Calculated properties

LaMoAsO in P4/nmm, (101) surface, ending in La over MoO by r2SCAN -> shift of the outer La atoms toward the vacuum, relative to the slab midplane -0.02 Å